First-principles data

Crystal  Space group  System  Method  Remark  Result
tetragonal strontium rhodium nickel antimonide Sr₂RhNi₃Sb₄  P-4m2  neutral Ni vacancy defect (Vac_Ni) (4-fold site), 30-atom cell  r2SCAN  -  mean radial displacement of the defect's first coordination shell (positive outward) 0.067 angstrom; max. displacement of host atoms 0.119 angstrom
rhombohedral sodium uranium iodide Na₂UI₆  R-3  sheet, 2 layers  TASK  -  net magnetic moment μ 0.22 μB/atom
trigonal titanium vanadium molybdenum nitride TiVMo₂N₄  P3m1  (11-20) face, 7.0 Å film  EV93  -  N(E) within ~0.2 eV of EF 0.511 states/eV per atom
trigonal Cd₈TeSe₄S₃  P3m1  -  PBEsol  -  cell volume per atom 27.6 Å³ per atom
rhombohedral scandium rhenium oxide Sc₆ReO₁₂  R-3  neutral O vacancy defect (Vac_O) (3-fold site), 38-atom cell, from the pure elements  r2SCAN  doubtful: the cell isn't fully relaxed  formation energy 4.18 eV
rhombohedral SrCa₆ intermetallic  R-3  -  PBEsol  -  cell volume per atom 41.7 Å³ per atom
hexagonal Nb  P6₃/mmc  (10-10) face, 14.1 Å film  vdW-DF3-opt1  -  N(E) within ~0.2 eV of EF 1.107 states/eV per atom
monoclinic hafnium cobalt antimonide Hf₂CoSb  P2₁/m  -  r2SCAN  -  N(E) within ~0.4 eV of EF 0.587 states/eV per atom
BaZn2AsSb  P4/nmm  (100) surface, 7.3 Å film  LDA  -  surface energy per unit area 0.61 J m⁻²
monoclinic Cu₂CdGeS₃Te  Cm  (010) face, 4.0 Å film  HSE06  -  theoretical VBM–CBM gap 2.36 eV
orthorhombic ruthenium iron phosphide RuFeP₂  Pmc2₁  -  MS-B86bl  -  N(E) within ~0.4 eV of EF 0.337 states/eV per atom; spin polarisation near the Fermi level -22.63 %; largest on-site spin moment 0.363 μ_B
trigonal Ni₆BSi₂  P31m  neutral Ni vacancy defect (Vac_Ni) (13-fold site), 27-atom cell, from the pure elements  MS-B86bl  doubtful: it includes the strain energy of another functional's geometry  formation energy 1.22 eV
monoclinic Ca₂MgZnBi₄ intermetallic  C2  -  r2SCAN  doubtful  N(E) within ~0.4 eV of EF 0.127 states/eV per atom
tetragonal Sc₄Co₃Ga intermetallic  P4/mmm  neutral antisite Co on the Ga sublattice (Co_Ga), 32-atom cell  PBEsol  -  N(E) within ~0.4 eV of EF 0.574 states/eV per atom; spin polarisation near the Fermi level 8.35 %; net spin magnetic moment per cell 3.058 μ_B; largest on-site spin moment 0.658 μ_B
Hg2Zn5Se2Te5  P1  -  r2SCAN  -  unit cell dimension a 4.316 angstrom; lattice parameter b 7.491 angstrom; c 12.95 angstrom
antiperovskite La₃PbC  -  neutral Pb vacancy defect (Vac_Pb), 40-atom cell  optB86b-vdW  -  N(E) within ~0.4 eV of EF 0.710 states/eV per atom